Computed values

DFT-r2SCAN gives Pt5RhY2 [Pbam] a states at the Fermi level of 0.89 per eV per atom.
DFT-r2SCAN gives Ni2CaSi [P63/mmc] a reflectance (450 nm) of 51 %, a reflectance (550 nm) of 43 %, a reflectance (633 nm) of 51 % and a reflectance (650 nm) of 53 %.
DFT-r2SCAN gives Au2Pd3Y2 [C2/m] a states at the Fermi level of 0.34 per eV per atom.
DFT-r2SCAN predicts that the 193Ir nuclear gamma resonance (NGR) spectrum of Pt3IrSb8 [R-3] has an isomer shift against Ir metal (Ir) of -0.35 mm/s.
DFT-r2SCAN gives CuAg4 [P4/nmm] a volume of 16 Å³/atom.
DFT-r2SCAN predicts that Cu3SrBa2F14 [C2/c] has an elastic constant (C46) of -1.0 GPa.
DFT-r2SCAN gives GaInTi6 [P-6m2] a mean Bader basin volume (Ti) of 14.7 Å³, a mean Bader basin volume (In) of 26.2 Å³ and a mean Bader basin volume (Ga) of 23.2 Å³.
r2SCAN+rVV10 gives C2Cl6 [Pnma] an electron density of states mass of 4.0 m_e, an effective density of conduction states at 300 K of 2e+20 per cm³, a distance to the next conduction band of 0.00 eV, a hole mass of 3.1 m_e, a hole density of states mass of 4.4 m_e and an effective density of valence states at 300 K of 2.3e+20 per cm³.
DFT-r2SCAN predicts that Al3Au2NiZrSc2 [Amm2] has a width of hyperbolic range of 0.00 eV and a mean interband ε2 from 800 to 2500 nm of 35.
DFT-r2SCAN predicts that MnSc2Ge2 [P4/mbm] has a nearest neighbours (Ge–Ge) of 2.55 Å, a nearest neighbours (Mn–Ge) of 2.61 Å and a nearest neighbours (Sc–Ge) of 2.73 Å.
DFT-r2SCAN predicts that ReSrO3 [C2/m] has a distance to the next valence band of 0.97 eV.
DFT-r2SCAN predicts that Cu3Ni2Hf2 [C2/m] has a unscreened plasma energy of free electrons of 4.12 eV, a least unscreened plasma energy over polarisations of 3.64 eV, a lowest plasmon of 14.91 eV, a plasmonic quality −ε1/ε2 at 633 nm of 0.08, a sunlight absorbed by an opaque piece of 38 % and a daylight through a 10 nm film of 26 %.
DFT-r2SCAN predicts that TiHf3N4 [R-3m] has a mean Bader basin volume (Hf) of 10.9 Å³, a mean Bader basin volume (Ti) of 8.4 Å³ and a mean Bader basin volume (N) of 11.9 Å³.
r2SCAN shifted to the HSE06 gap gives Ga2CuCaBa2F14 [C2/c] a refractive index at 589 nm (at 25° from a) of 1.47, a refractive index at 589 nm (along b) of 1.47 and a refractive index at 589 nm (at 27° from c) of 1.48.
DFT-r2SCAN gives SrPdAuAl2 [P4/nmm] a unscreened plasma energy of free electrons of 5.11 eV, a least unscreened plasma energy over polarisations of 4.23 eV, a lowest plasmon of 11.49 eV, a plasmonic quality −ε1/ε2 at 633 nm of 1.2, a sunlight absorbed by an opaque piece of 25 % and a daylight through a 10 nm film of 35 %.
DFT-r2SCAN predicts that BaGeO3 [P-1] has an electron density of states mass of 0.44 m_e, an effective density of conduction states at 300 K of 7.3e+18 per cm³, a distance to the next conduction band of 1.03 eV, a hole mass of 6.7 m_e, a hole density of states mass of 9.3 m_e and an effective density of valence states at 300 K of 7.1e+20 per cm³.